First-principles data

Calculations on tetragonal lanthanum carbide with r2SCAN meta-GGA yield an energy of formation of -0.3 eV per atom. Experiment gives it a formation enthalpy of -17 kcal/mol (298 K).
With r2SCAN meta-GGA, we obtain for Ta4GaSi (P4/mcc, No. 124) an energy of formation of -0.5 eV per atom.
With r2SCAN meta-GGA, we obtain for K2Cu2HfSe4 (C2/m, No. 12) an energy of formation of -1.1 eV per atom.
With PBE0, we obtain for CaHf(BO3)2 (R-3, No. 148) an energy of formation of -3.1 eV per atom.
With r2SCAN meta-GGA, we obtain for BaAg2Ga (R-3m, No. 166) an energy of formation of -0.3 eV per atom.
Calculations on Hg5Te4S (I-4, No. 82) with r2SCAN+rVV10 yield an energy of formation of -0.2 eV per atom.
Calculations on ZnCo3Fe8O16 (P-4m2, No. 115) with r2SCAN+U yield an energy of formation of -1.6 eV per atom.
Calculations on Sr2SnO4 (Pbam) with r2SCAN meta-GGA yield an energy of formation of -2.6 eV per atom.
With r2SCAN meta-GGA, we obtain for CoCu3Al4 (Im-3m, No. 229) an energy of formation of -0.3 eV per atom.
With r2SCAN+U, we obtain for Ni8Rh15VO32 (Cm, No. 8) an energy of formation of -1.1 eV per atom.
With r2SCAN meta-GGA, we obtain for CuAu6In2 (P42/mnm) an energy of formation of -0.1 eV per atom.
Calculations on Ga7Al8GeSb16 (P1, No. 1) with HSEsol yield an energy of formation of -0.2 eV per atom.
With r2SCAN+rVV10, we obtain for C12F12 (P6_3/m, No. 176) an energy of formation of -0.9 eV per atom.
With r2SCAN meta-GGA, we obtain for ZrCoNi (Imma) an energy of formation of -0.3 eV per atom.
Calculations on Pd4GeAs3 (Pm, No. 6) with r2SCAN meta-GGA yield an energy of formation of -0.3 eV per atom.
With r2SCAN+rVV10, we obtain for IrSb7Te16F48 (P1) an energy of formation of -1.9 eV per atom.